## aqueous conversion of [Ge(HO2)(OH)3(H2O)] (trigonal bipyramidal, singlet, ligand bound by 1 O, protonated at O) to [Ge(HO2)(OH)3] (tetrahedral, singlet, ligand bound by 1 O, protonated at O), balanced by liquid water; ligand, in any protonation state: peroxide
ωB97M-V/SMD//B3LYP-D4 with no outer waters results
remark: not checked against measurements
ΔG⦵ at 25 °C: -17.3 kJ/mol

## amorphous InGaZnO4 of low density (5.24 g/cm³), Zn atom (bonded to 4 O at 1.91 to 2.06 Å), defect-free, quenched sample 4
r2SCAN with semicore states results
remark: such values missed their lab check; a learned potential made the glass
⁶⁷Zn quadrupole coupling constant (C_Q): 21.5 MHz

## bare Ru(0001), tetrakis(dimethylamido)hafnium adsorbed on a full inhibitor layer of (dimethylamino)trimethylsilane (bound by SiMe3(NMe2) → SiC5H14N* + ½ H2; 1.9 per nm²), less one molecule per cell,, 1.57 nm² cell, gas at 10 Pa
transition-state theory on optB88-vdW//r2SCAN+rVV10 results
remark: not checked against measurements; with estimated vibrations
log10(θ) at adsorption-desorption equilibrium for the intact molecule, 250 °C, reactions ignored: -0.4

## aqueous cleavage of the Si-O bond of Si(OH)2(O⁻)-OSiH3 (a cluster model of SiO2 in an alkali) by H3PO4, 3 further explicit waters, etchant at 1 mol/L, associative path
r2SCAN-D4/SMD//B3LYP-D4 results
remark: this method missed its lab check
ΔGRC relative to isolated reactants (T = 25 °C): -70.3 kJ/mol
Gibbs free energy of the first transition state (Si-O bond formation) relative to the separated reactants at 25 °C: -31.4 kJ/mol
relative Gibbs energy of the intermediate adduct (25 °C, separated reactants taken as zero): -30.7 kJ/mol
ΔG(separated reactants → TS2) for Si–O bond cleavage with transfer of hydrogen at 25 °C: -6.7 kJ/mol
ΔG(separated reactants → product complex) at 25 °C: -55.6 kJ/mol

## Al(CH3CH(CH3)O)I2 adsorbed on Al-terminated γ-TiAl(110)
rev-vdW-DF2 results
remark: this method missed its lab check on binding energies; some starts fell apart, so it may be short-lived
adsorption free energy in the harmonic approximation at 200 °C and 10 Pa: -1.33 eV
adsorption free energy in the harmonic approximation at 300 °C and 10 Pa: -1.03 eV
adsorption free energy in the harmonic approximation at 400 °C and 10 Pa: -0.73 eV

## antipolar Pbca ZrO₂ (010) slab in vacuum (8 cation layers), indexed on a 10.1 × 5.3 × 5.1 Å cell, bare
r2SCAN+rVV10 results
remark: the same calculation in HSE06 missed its lab check; the k-mesh can miss a band edge
bulk-referenced ionization potential (average of the two surfaces): 8.93 eV

## regular Ga-O bond near the interface of amorphous Al2O3 on β-Ga2O3(-201), 1.8 Å into the β-Ga2O3 from interface 1, total charge 0, reaction: Ga-O + H2 → Ga-H + H-O
HSE06 results
remark: one path at one site in one model; the reactants have a lower arrangement; not checked against measurements
EIS relative to neutral site + H₂(g): 2.20 eV

## tris(N,N'-diisopropylformamidinato)yttrium adsorbed on α-cristobalite SiO2(101) with 4.9 single silanols per nm², coverage 0.61 per nm², intact
r2SCAN+rVV10 results
surface distortion energy: 0.21 eV
deformation energy of the adsorbate: 0.35 eV
ΔE_int of the deformed adsorbate and slab: -1.72 eV
nonlocal correlation contribution to the adsorption energy (dispersion): -0.85 eV

## amorphous Al₂O₃ film on amorphous InGaZnO₄, O atom (bonded to 3 Al at 1.75 to 2.02 Å; 2.8 Å from the defect's centre; 3.1 Å into the amorphous Al2O3 from the interface) at an O vacancy (charge 0; 2.0 Å into the amorphous Al2O3 from the interface) in a stack
HSE06 ΔSCF results
remark: atoms' shifts narrowly missed their lab check; one small model of the interface; includes a wider rearrangement of the stack; not converged with the cell's size
ΔBE (O 1s, same atom, with defect minus without): 0.19 eV

## amorphous In-Ga-Zn-O (In:Ga:Zn = 3:1:2), O atom (bonded to 4 In; 3.83 Å from the defect) at interstitial H (charge -1; as H on metal; nearest metals In at 1.7 Å, Ga at 2.9 Å, In at 3.0 Å, In at 3.4 Å and In at 3.4 Å)
r²SCAN results
remark: such values missed their lab check; a learned potential made the glass; usually not the lowest form at this charge
nuclear quadrupole coupling constant C_Q of ¹⁷O: 2.56 MHz
asymmetry parameter η of the electric field gradient tensor: 0.56

## Y₂Si₂O₇ glass, reaction Y-O + H2O → Y-OH + H-O of one molecule with one Y-O bond, at one 2.31 Å bond picked as typical, with the attacked Y bonded to 7 O, and the leaving O to 1 Si and 2 Y at angles of 87° and 127° to the bond
PBE0-D3(BJ) on r2SCAN+rVV10 geometries results
remark: barely checked against measurements; a learned potential made the glass; other bonds change too; probably about 0.2 eV too low, to judge by coupled cluster on molecules; the search is unsure in glasses with a metal; the highest of 2 saddles; the H passes by way of another atom; includes the molecule's move from another atom, where it may react more easily; the attacked bond doesn't fully break
ETS − E(lowest state of the molecule beside the bond): 0.81 eV

## gaseous Si(tBu)F3, name: (tert-butyl)trifluorosilane
ωB97X-D3(BJ) results
Hirshfeld charge on Si: 0.56 e
Hirshfeld partial charge of the t-Bu group: 0.01 e
Hirshfeld partial charge on each fluorine atom: -0.19 e

## fluorinated rutile SnO2(110), with 4.7 terminal F and 4.7 bridging F per nm², etch step *SnF + *O + HF(g) + HF(g) → *SnF-F + *O-H + HF(g) (HF splitting its H-F bond over SnF and O, with a second HF as the proton's relay), 1.29 nm² cell
HSE06-D3(BJ)//r2SCAN+rVV10 results
remark: not checked against measurements; a higher saddle may lie on the way; sensitive to the slab's thickness; the saddle covers only a later part of the step
activation energy from the adsorbed state: 1.51 eV
ETS (relative to separated reactants): 0.74 eV

## Si, cadmium on a lattice site
HSE06 results
zero-phonon line (ZPL) for electron capture at q = 0: 0.64 eV
reorganisation energy λ for electron capture by a centre of charge 0: 0.15 eV
average phonon energy for electron capture in charge state 0: 46 meV
Huang–Rhys factor S (lower bound, electron capture, q = 0): 3.2
classical barrier for electron capture by multiphonon emission at a center of charge 0: 0.41 eV
vertical emission energy for radiative electron capture by the 0 state: 0.49 eV

## neutral He atom interacting with a neutral Xe atom in vacuum, lowest electronic state found, spin-unrestricted
scalar-relativistic CCSD(T) results
remark: less sure, as one determinant describes the pair poorly; unlike r2SCAN's
net unpaired electron count at an internuclear distance of 0.125 Å: 0.00

## *CCH₂CH₂C → *CCH₂CHC + *H over Ir(211)
harmonic transition-state theory on RPBE//rev-vdW-DF2 results
log₁₀ of the forward rate constant kf (s⁻¹) at 200 °C: 2.9
log₁₀ of the forward rate constant kf (s⁻¹) at 300 °C: 4.7
log₁₀ of the forward rate constant kf (s⁻¹) at 400 °C: 6.0
log10(k_rev/s⁻¹) at 300 °C, per site at unit coverages: 2.9

## Co [P6₃/mmc, hexagonal], unsupported nanowire of diameter 0.86 nm with its axis along [10-10], made, 24 atoms per repeat
r2SCAN on rescaled PBEsol geometries results
remark: a lower magnetic state may have been missed
largest atomic moment, m_max: 2.08 μ_B
minimum local magnetic moment (negative if antiparallel to the largest): 1.86 μ_B
net total of the atom-resolved magnetic moments (24-atom cell): 46.80 μ_B

## amorphous In-Zn-O with In:Zn = 1:3, O atom (bonded to 1 In and 4 Zn; 2.79 Å from the defect) at an O vacancy holding two H (charge 0; as two H on metals; the missing O was bonded to 1 In and 3 Zn; nearest metals Zn at 1.9 Å, Zn at 2.1 Å, Zn at 2.2 Å, In at 2.3 Å and Zn at 3.0 Å)
r²SCAN results
remark: such values missed their lab check; a learned potential made the glass; the sign means little, as η is near 1
nuclear quadrupole coupling constant C_Q of ¹⁷O: 1.76 MHz
asymmetry parameter η of the electric field gradient tensor: 0.95

## product complex for the gas-phase abstraction reaction IrF₆ + CH₃ → IrF₅ + CH₃F, triplet
ωB97M-V//ωB97X-D3(BJ) results
remark: not checked against measurements; strong spin-orbit coupling is left out
H(298 K) − ΣH(free reactants, 298 K): -278.3 kJ/mol

## amorphous Si₃N₄ with surface densities of 4.3 NH₂ and 4.3 NH per nm², tricarbonyl(trimethylenemethane)ruthenium adsorbed on a full inhibitor layer of HCOOH (bound by HCOOH + NH2* → CHO2* + NH3; 4.3 per nm²), 1.16 nm² cell
transition-state theory on ωB97M-V//r2SCAN+rVV10 results
remark: not checked against measurements; one patch of a glass that a learned potential made; the slab has a lower form; with estimated vibrations
Arrhenius E_des for intact molecular desorption at 250 °C: 0.56 eV
log10(k_des/s⁻¹) for molecular desorption at 150 °C: 10.9
log10(k_des/s⁻¹) for molecular desorption at 250 °C: 12.2
log10(k_des/s⁻¹) for molecular desorption at 350 °C: 13.0

## Ca-Ti co-doped wurtzite GaN with 16.7% Ca and 16.7% Ti on the cation sites, (0001) film at 0% biaxial strain, one quasi-random Ga32Ca8Ti8N48 cell, single domain
r²SCAN results
remark: not checked against measurements
piezoelectric constant e33: 1.05 C m⁻²
piezoelectric constant e31: -0.45 C m⁻²
piezoelectric constant e15: -0.25 C m⁻²
e31,f: -0.92 C m⁻²

## Al(CH₃)₂Cl₂* + NiCl* -> Al(CH₃)Cl₂* + Ni(CH₃)Cl* on Al/Ni-terminated NiAl (110)
optB88-vdW//rev-vdW-DF2 results
remark: the same calculation in rev-vdW-DF2 missed its lab check; only an estimate, as no saddle converged
activation barrier with respect to the separately adsorbed reactants: 0.91 eV

## reaction Mo(CH3NCH2)(N(CH3)2)* → Mo(N(CH3)2)* + CH3NCH2* on Mo/N-terminated β-Mo2N(001)
r2SCAN+rVV10//rev-vdW-DF2 results
remark: the same calculation in rev-vdW-DF2 missed its lab check; the saddle has no imaginary mode on a rigid slab
activation barrier relative to the adsorbed reactant: 1.31 eV

## nitrogen substituting for oxygen in amorphous indium gallium zinc oxide (In:Ga:Zn = 1:1:2), at an O site originally bonded to Ga at 1.88 Å, Zn at 2.02 Å, Zn at 2.07 Å, Zn at 2.08 Å, Fermi level at the conduction band minimum, against ½N2 and ½O2
DD-PBE0 results
remark: a learned potential made the glass; not checked against measurements, and a related check on crystals missed; one site in one model; may include the glass's own relaxation; includes a lasting rearrangement of the glass
E^f (q = -1): 2.68 eV

## bare tungsten(110), reaction Hf(OtBu)4 → Hf(OtBu)3* + OtBu* (Hf(OtBu)4 = tetrakis(tert-butoxo)hafnium) at a full inhibitor layer of trimethoxy(propyl)silane (bound by Si(nPr)(OMe)3 → SiC5H13O2* + CH2O* + ½ H2; 2.0 per nm²), 1.48 nm² cell, gas at 10 Pa
transition-state theory on r2SCAN+rVV10 results
remark: not checked against measurements; from a constrained structure, not a true saddle; the inhibitors move aside, over an unknown barrier; with estimated vibrations
lg(A/s⁻¹) for the forward reaction of the adsorbed reactant, T = 250 °C: 9.8
log10 of the rate constant from the adsorbed state in s⁻¹ at 250 °C: -32.9

## WO₂Cl₂ + SiH₃N(CH₃)₂ → WO₂(N(CH₃)₂)Cl + SiH₃Cl (ligand exchange, gas phase)
ωB97M-V//ωB97X-D3(BJ) results
remark: not checked against measurements
H(TS) − H(separated reactants) at 298 K on the singlet (S = 0) surface: 8.1 kJ/mol

## 2H AlCu₃ martensite, with the a axis shorter than b
PBEsol results
remark: not checked against measurements
squared Drude plasma frequency (ħω_p)² along a: 78.8 eV²
square of the intraband plasma energy along the b axis: 56.4 eV²
c-axis Drude plasma energy squared: 59.6 eV²

## gaseous TiCl(NH3), name: amminechlorotitanium
ωB97M-V//ωB97X-D3(BJ) results
remark: not checked against measurements; a ground state's spin is unsure
vertical IP: 5.95 eV
adiabatic ionisation potential (AIP): 5.73 eV

## Si₂ON₂ [Cmc2₁, orthorhombic], platinum on the silicon site
G0W0 from r2SCAN + r2SCAN relaxation energies results
remark: spin-orbit coupling matters here, and is left out; less sure for a partly filled d or f shell; the host's gap may be too narrow; not converged with the cell's size; not checked against measurements
(+/0) thermodynamic transition level above the valence band edge: 1.80 eV
(0/−) thermodynamic transition level above the valence band edge: 2.88 eV
(−/2−) thermodynamic transition level above the valence band edge: 4.58 eV

## freestanding Hf₀.₅Zr₀.₅O₂ membrane with (011) faces and 8 cation layers, derived from the polar oIII polymorph (Pca2_1), polar axis c, Hf and Zr in alternate planes, with 3 × (O replaced by NH) on each face per 37 Å² cell
PBEsol on r2SCAN+rVV10 geometries results
remark: not checked against measurements; it may have no barrier to the lower form; sensitive to the arrangement of H; only metastable
vacuum level difference between the polar faces (positive minus negative): -0.67 eV

## Mo(110), with half a layer of O in threefold hollows (2×1), Ta atom (in Cl4Ta; bonded to 4 Cl, and to 2 O of the surface) of reacted TaCl5 (split into Cl4Ta (on Mo and O) and Cl (on Mo)), coverage 0.89 per nm²
RPBE ΔSCF on r2SCAN+rVV10 geometries results
remark: not checked against measurements; other products may be lower; less sure for a transition metal in a compound
work-function-corrected Ta 4f7/2 binding energy shift vs. Ta with 5 bonded Cl neighbours in TaCl₅ vapour (Φ of the adsorbate-free surface added): -3.47 eV

## reaction Si(CH3)(N(C(CH3)(NCH(CH3)2))(CH(CH3)2))* → SiN(C(CH3)(NCH(CH3)2))(CH(CH3)2)* + CH3* on Cu(111)
harmonic transition-state theory on RPBE//rev-vdW-DF2 results
log₁₀ of the forward rate constant kf (s⁻¹) at 200 °C: -0.5
log₁₀ of the forward rate constant kf (s⁻¹) at 300 °C: 1.8
log₁₀ of the forward rate constant kf (s⁻¹) at 400 °C: 3.4
log10(k_rev/s⁻¹) at 300 °C, per site at unit coverages: 6.5